Computed values

MgHg₂Zn₂Te₅ [C222₁]; HSE06; heat of formation: -0.55 eV per atom
WFe₄ [I4/m]; RPA@r2SCAN (remark: doubtful); heat of formation: 0.24 eV per atom
Sn₅STe₄ [R-3m]; r2SCAN (remark: doubtful: it includes the strain energy of another functional's geometry); heat of formation: -0.27 eV per atom
BaSrMg₅Hg₅ [Pmmm]; PBEsol; heat of formation: -0.38 eV per atom
TiMoN₂ [P-3m1]; SCAN (remark: doubtful: it includes the strain energy of another functional's geometry); heat of formation: -1.14 eV per atom
CuIn₄AlO₈ [F-43m]; PBEsol; heat of formation: -1.62 eV per atom
C₄H₅N₃Se₅ [P-1]; vdW-DF-C09 (remark: doubtful: it includes the strain energy of another functional's geometry); heat of formation: 0.17 eV per atom
GaIn3P2Sb2 [Amm2]; PBEsol; heat of formation: -0.10 eV per atom
TaNbCo4 [P-3m1]; PBEsol; heat of formation: -0.23 eV per atom
Sc₂Mn₃Fe [P6₃/mmc]; PBEsol; heat of formation: -0.21 eV per atom
Be₅Fe [F-43m], magnetic ordering: ferromagnetic; PBEsol; heat of formation: -0.09 eV per atom
MgCu₂SiS₂TeSe [Cc]; PBEsol; heat of formation: -0.41 eV per atom
SrCaS4 [C2/m]; MACE-MPA-0 (machine-learned potential); heat of formation: -1.33 eV per atom
SrLaZn₂Si₂ [C2/c]; PET-OMat-S (machine-learned potential); heat of formation: -0.53 eV per atom
KBaSb [P-62m]; N12; heat of formation: -0.56 eV per atom
InSb [Pmna]; HSE06; heat of formation: 0.10 eV per atom [measured: InSb (zincblende, F-43m): formation enthalpy -29.3 kJ/mol, or -0.152 eV/atom (298 K)]